Calculated properties

Crystal; System; Functional; Remark; Result
clean Mo(110) surface; "F atom (bonded to Mo, and to Mo of the surface; F-Mo 2.14 Å, F-surface Mo 2.03 Å; one of 2 alike) of intact adsorbed MoF6, coverage 0.89 per nm²"; PBEsol ΔSCF on r²SCAN+rVV10 geometries; "its lab check passed, but had no case like this; at best metastable, as a reacted form is lower"; F 1s binding energy (referenced to the Fermi level, calibrated to one measured line) 684.37 eV
CpNi(allyl)/SiH3N(CH3)2 thermal ALD process for NiSi2 on Si-terminated NiSi2(111); doses: 10 Pa for 2 s then 100 Pa for 10 s, with 5 s purges; a mean-field microkinetic model on r²SCAN+rVV10//rev-vdW-DF2 (worse than guessing on published processes); "this model missed its lab check; growth from the precursor alone may be false; the model has no sink for the precursor's carbon, so any that stays limits growth; no sign that the precursor is stable"; ALD process window, max. temperature (50–400 °C scanned) 400 °C
bare Cu(111); ordered monolayer of the phosphonic acid C12H27O3P (R-PO(OH)2 → RPO3H* + ½ H2, R = dodecyl), 5.21 molecules per nm², 2 per cell; rev-vdW-DF2; "this kind of calculation missed its lab check; such changes were mostly too negative"; WF shift vs. uncoated substrate -1.08 eV
CO adsorbed on H-terminated Si(111), with one H on each top Si atom; coverage 0.87 per nm², intact; RPA+rSE@PBEsol//r²SCAN+rVV10; not checked against measurements; E_ads (negative for stable adsorption) -0.07 eV
adsorbed gold cluster of 3 atoms on clean TaC(100); lowest form found, unreacted with the surface; r²SCAN+rVV10; this method missed its lab check; "per-atom dissociation energy of the supported cluster into isolated adatoms 0.18 eV; energy cost of splitting off one atom as an isolated adatom 0.34 eV; energy per atom above the bulk-metal reference 0.72 eV; average binding energy per atom of the supported cluster, free-atom reference (positive = bound) 3.10 eV"
Ti(CH3CH(CH3)O)(CH3C(CH3)O) adsorbed on Si-terminated C49-TiSi2(021) (axes a < c < b); -; rev-vdW-DF2; "this method missed its lab check; the surface itself rearranges"; reaction energy to form it from solid titanium and gaseous CH4, H2O and H2 0.32 eV
a-InGaZnO (In:Ga:Zn = 3:1:2); "Ga atom (bonded to 4 O; 3.05 Å from the defect) at interstitial H (charge -1; as H on metal; nearest metals In at 1.7 Å, Ga at 1.9 Å, Zn at 2.9 Å, Ga at 3.0 Å and Ga at 3.2 Å)"; LAK on r²SCAN geometries; "such values missed their lab check; a learned potential made the glass; usually not the lowest form at this charge"; ⁷¹Ga quadrupole coupling constant (C_Q) 13.4 MHz
gaseous dimethylsilane (SiH2Me2); Si atom (bonded to 2 H and 2 C), isolated molecule; r²SCAN ΔSCF on r²SCAN+rVV10 geometries; -; "E_B(Si 2p3/2) (E_vac = 0, calibrated to one experimental line) 106.28 eV; Si 2p3/2 XPS peak shift in binding energy, referenced to Si with 4 bonded H neighbours in SiH4 vapour -0.82 eV; Si 2p3/2 XPS shift due to initial-state effects, relative to Si with 4 bonded H neighbors in SiH4 vapor -0.46 eV; electronic relaxation part of the silicon 2p3/2 XPS shift, referenced to Si attached to 4 H in SiH4 vapour -0.36 eV"
rutile TiO2 with 2 Ti replaced by Al and 1 oxygen vacancy in a supercell of 16 formula units; lowest arrangement found, (110) film strained 50% of the way to the lattice of IrO2, space group Cm, the ideal rutile cell's axes a ≤ b; LDA; "not checked against measurements; the rutile cell can't hold a distortion that may lower it; for one orientation of the dopants"; "lattice parameter a 4.480 Å; unit-cell edge length b 4.480 Å; c 3.026 Å; V per formula unit 30.37 Å³; maximum angular distortion of the unit cell from 90° 0.9 °"
bare (100) face of TiN; "RuO4 adsorbed on a full inhibitor layer of acetylacetone (enol) (bound by Hacac → C5H7O2* + ½ H2; 3.4 per nm²), 1.78 nm² cell, gas at 10 Pa"; transition-state theory on r²SCAN+rVV10; "not checked against measurements; each molecule is taken to wait as the bound ion; it binds more strongly between the inhibitors; its electronic state is in doubt; the adsorbed precursor is ionized, so this holds only at about one per cell; with estimated vibrations"; common logarithm of the fraction of sites occupied by the intact molecule at equilibrium at 250 °C, disregarding reactions 0.0
amorphous MoO3 with 4.1 × 10¹⁴ OH/cm² (model of Mo native oxide); "reaction [C4H9S]* + MoO2Cl2 → Cl* + [C4H9S]MoO2Cl at a full inhibitor layer of butanethiol (bound by BuSH + OH* → C4H9S* + H2O; 4.1 per nm²), less one molecule per cell,, 1.46 nm² cell"; r²SCAN+rVV10; "not checked against measurements; its electronic state is in doubt; one patch of a glass that a learned potential made"; reaction energy between isolated reactants and isolated products 0.02 eV
180° domain boundary on (31-40) in wurtzite ZnO; an IDB* with a kink every 3½ cells, whose step moves those kinks, at +4% biaxial strain across the polar axis; r²SCAN+rVV10; -; "Zn mean bond length (domain interior) 1.995 Å; mean Zn bond length at the domain wall 1.999 Å; average bond distance around Zn in the transition state of domain-wall migration 2.003 Å"